Crystal  Space group  System  measured  Theory  Remark  Result
CdZn3S3Te  P3m1  +0.75% uniaxial strain along [1-100]  -  hybrid DFT (HSE06)  -  mean transverse strain -0.219 %
ordered Rb$_{2}$Te$_{0.5}$Se$_{0.5}$  P4/mmm  -  -  vdW-DF3-opt2  without LO-TO splitting  top optical phonon 102 cm⁻¹
ordered GaP$_{0.8}$Sb$_{0.2}$  Imm2  +1% biaxial strain in the (100) plane  -  hybrid DFT (HSE06)  -  calculated band gap 1.26 eV
tetragonal MoSrO$_{4}$  -  -  static permittivity 9.49 (ceramic, microwave frequency)  DFT (r2SCAN)  -  static permittivity 9.2